Calculated properties

* SrLa3Ga5Si (strontium lanthanum gallium silicide) (Amm2, No. 38): r2SCAN meta-GGA total magnetic moment per atom 0.00 μB/atom
* intermetallic PdGa2 (Fm-3m, No. 225): r2SCAN meta-GGA formation energy with respect to competing phases 20 meV per atom, density of states at the Fermi level 0.35 per eV per atom
* Mg2SiO4 (Fd-3m, No. 227), neutral vacancy on the Mg sublattice (V_{Mg}): r2SCAN meta-GGA M_tot(with vacancy) − M_tot(pristine) 2 μB
* 4H-SiC with gallium doping of 10^20.6 cm⁻³ for a growth temperature of 2200 °C and an anion share of 1: our DFT code (r²SCAN) log10 of the hole concentration in cm⁻³ 20.60, dopant supersaturation 0.531 eV
* NaLi3SiO4 (P1): DFT-LDA total magnetic moment per atom 0.00 μB/atom
* Rb2UO4 (rubidium uranium oxide) (I4/mmm, No. 139): r2SCAN meta-GGA total magnetic moment per atom 0.00 μB/atom
* CsNO2 (Imm2): HSE06 hybrid DFT calculated bandgap energy 4.38 eV
* HfSnO4 (Cmmm): an optimally tuned hybrid (PBE-based, with a spin-orbit correction) calculated direct–fundamental bandgap difference (optimally tuned hybrid functional) 0.00 eV
* Ta6AsSe (P21/m): r2SCAN meta-GGA enthalpy of formation -0.34 eV atom⁻¹
* Ca2BeF6 (calcium beryllium fluoride) (C2/c, No. 15): DD-r²SCANH calculated bandgap energy 13.49 eV
* ZrGe2N4 (P-3m1, No. 164): r²SCAN+rVV10 mean atomic volume 12.0 Å³/atom
* intermetallic HoThAl4 (Immm, No. 71): r2SCAN meta-GGA density ρ 6.43 g/cc, density of states at the Fermi level 0.304 per eV per atom
* Mn4Ni5Sb4 (P-43m): r2SCAN meta-GGA mean atomic volume 16.1 Å³/atom
* 1.6 µm of GeSi, doped to 1e15 cm⁻³: diode avalanche simulation with ionisation coefficients from HSE06-matched PBE bands and PBE phonons voltage at breakdown 42.6 V
* ZrSe2S (P21/m, No. 11): r²SCAN+rVV10 sliding energy barrier 2.51 meV/Å², sliding energy barrier (higher value if there are two interlayer gaps) 2.51 meV/Å²
* CaLaSi (calcium lanthanum silicide) (P63/mmc, No. 194): r2SCAN meta-GGA density ρ 4.22 g/cc, E_coh per atom 4.02 eV atom⁻¹, density of states at the Fermi level 0.616 per eV per atom
* Th3N2Te2F2 (P-3m1): r2SCAN meta-GGA density ρ 8.24 g/cc, formation energy with respect to competing phases 140 meV per atom, E_coh per atom 6.21 eV atom⁻¹
* ZnTe doped with lithium (10^17.35 cm⁻³) and sulfur (10^20.7 cm⁻³) at a growth temperature of 770 °C and an anion share of 1: HSE (33% exact exchange) defect energies in mass action log10 of the hole concentration in cm⁻³ 17.57, log10 of the compensating charge density in e/cm³ 13.29, dopant supersaturation -0.118 eV
* H–Si–Si–NH2 dimer with O inserted into the dimer bond (+0.5% applied strain): VASP (PBE, half hole) Si 2p chemical shift for the left atom 1.17 eV, ΔEB(Si 2p) of the right atom 1.38 eV
* Gd2ZrC2Cl (P-3m1, No. 164): r2SCAN meta-GGA enthalpy of formation -1.15 eV atom⁻¹
* intermetallic Gd4Ir3Pd (Im-3m, No. 229): r2SCAN meta-GGA total magnetic moment per atom 3.50 μB/atom
* intermetallic RaRh2 (Fd-3m, No. 227): r2SCAN meta-GGA mean atomic volume 21.4 Å³/atom
* half-Heusler NaZnAs: HSE06 hybrid DFT calculated bandgap energy 0.77 eV
* TaO2Cl (Cmcm): r²SCAN+rVV10 hole polaron level above the VBM 1.68 eV, EST(h⁺) 0.66 eV
* ThCoSi3 (thorium cobalt silicide) (I4mm, No. 107): r2SCAN meta-GGA mean atomic volume 16.3 Å³/atom
* LuNi (Cmcm): DFT (PBE) density ρ 10.28 g/cc, E_coh per atom 4.95 eV atom⁻¹, density of states at the Fermi level 0.68 per eV per atom
* B1 SrTe: r²SCAN+rVV10 enthalpy of formation -2.04 eV atom⁻¹
* Ba3AlP3 (barium aluminum phosphide) (Cmce, No. 64): r²SCAN+rVV10 total magnetic moment per atom 0.00 μB/atom
* ZnTe–ZnSe alloy (11% ZnSe) doped with P to 10^17.62 cm⁻³ and grown at 1000 °C at anion share 0.31: HSE (33% exact exchange) acceptor ionization energy EA 0.0836 eV
* Ge: the Ge(001) surface with 1 O, 2 P and 2 H added, structure 3928f6: our DFT code (PBEsol) E − E_initial -0.71 eV
* intermetallic Th2Rh2In (P4/mbm, No. 127): DFT (PBE) density ρ 11.29 g/cc, formation energy with respect to competing phases -24 meV per atom, E_coh per atom 6.12 eV atom⁻¹, density of states at the Fermi level 0.61 per eV per atom
* CdSc2Se4 (cadmium scandium selenide) (Fd-3m, No. 227): HSE06+D3 mean atomic volume 24.5 Å³/atom